zinc-blende beryllium telluride
functional: DD-RSH-CAM with spin-orbit coupling
computed band gap Eg: 2.63 eV
experiment: band gap 2.8 eV

HfCoNi (Imma)
functional: r2SCAN
remark: the magnetic order is undecided
maximum atomic magnetic moment μ_max: 1.33 Bohr magnetons
μ_0M_s: 0.00 T
absolute spin polarisation at the Fermi level: 0.00 %
energy advantage of parallel spin alignment over the best alternative arrangement: -2 meV per magnetic atom

Ti53AlC27N27 (P1)
functional: r2SCAN
magnetic moment: 0.00 Bohr magnetons per atom

B1 yttrium monosulfide, neutral yttrium vacancy (VY), Y-rich limit
functional: r2SCAN
formation energy E_f: 1.05 eV

ZnAu2SnTeS3 (Cm)
functional: HSE06
Nv*K* for holes (HSE06): 3.4
mh* in the lightest direction (HSE06): 0.35 m_0
maximum effective mass of holes over all directions with the HSE06 hybrid functional: 11.28 m_0
HSE06 minimum direct VB1–VB2 splitting near the VBM: 1.45 eV
assured p-type complexity factor at the HSE06 level: 2.9
assured DOS mass md* for holes from HSE06: 1.67 m_0

Sr2BeN2 (I4/mmm)
functional: HSE06
formation enthalpy: -0.81 eV/atom

ordered Sr0.25Ca0.75TiO3 (Pm)
functional: HSE06
computed band gap Eg: 3.90 eV

Na7Sr8Mn8AgH48 (Cm)
functional: HSE06
computed band gap Eg: 2.41 eV

tetragonal tungsten bronze Ba3Ta5O15
functional: HSE06
formation enthalpy: -3.08 eV/atom

(01-15) Tb4CuS3 surface (R-3m)
functional: r2SCAN
surface energy: 0.94 J/m²

CdBe4Te5 (I-4m2), copper on the cadmium site (CuCd)
functional: the study of a defect (r2SCAN+rVV10, against HSE06's band edges, with one trapped carrier's self-interaction removed)
energy of formation of the defect with the Fermi energy at the gap centre, in the growth limit that favours it: -0.60 eV
ΔHf of the defect at EF = E_VBM + Eg/2 on its energetically preferred site, in its most favorable growth limit: -0.60 eV

YMoO3 (Pnma)
functional: r2SCAN
average volume per atom: 12.1 Å³ per atom

(1 0 -2) LuTa3O9 surface (P2_1/m)
functional: r2SCAN+rVV10
surface energy: 1.16 J/m²

Ti5Ga4 (P6_3/mcm)
functional: r2SCAN
remark: the magnetic order is undecided
maximum atomic magnetic moment μ_max: 0.65 Bohr magnetons
μ_0M_s: 0.20 T
absolute spin polarisation at the Fermi level: 0.00 %
energy advantage of parallel spin alignment over the best alternative arrangement: 1 meV per magnetic atom

(1 0 0) LiThCu4 surface (F-43m)
functional: r2SCAN
work function φ: 3.51 eV

(2 0 1) alpha-germanium monoselenide surface (Pnma)
functional: r2SCAN+rVV10
surface energy: 0.34 J/m²

(0 0 1) Y4Al2O surface (I4/mmm)
functional: r2SCAN+rVV10
work function φ: 3.15 eV

(1 2 0) LaMg3Mn2O8 surface (Amm2)
functional: r2SCAN
remark: perhaps lowered by a distortion
surface energy: 0.24 J/m²

Cu2MnTe2 (P2/c)
functional: r2SCAN+rVV10
crystal density: 6.92 g/cm³
energy above the lowest-energy combination of other phases: 37 meV per atom
cohesive energy Ec: 3.58 eV/atom

titanium arsenide (TiAs) (P6_3/mmc)
functional: r2SCAN
magnetic moment: 0.00 Bohr magnetons per atom

Sb2AsS2 (C2/m), interstitial Na
functional: r2SCAN+rVV10, against HSE06's band edges
donor CTL below the CB minimum: 0.07 eV
acceptor level position above Ev: 0.57 eV
depth of the defect's deepest level from the nearer band edge: 0.07 eV

Zn2TeSe (I-42d), (001) surface
functional: r2SCAN
surface energy: 0.49 J/m²

Y5BSe4 (I4/m)
functional: r2SCAN+rVV10
bulk modulus B0: 82 GPa

(11-20) LiNbO3-type zinc metastannate surface (R3c)
functional: the study of adsorption in HSE06 (starting from r2SCAN+rVV10's structures)
remark: at this coverage
H adsorption energy (HSE06): -0.82 eV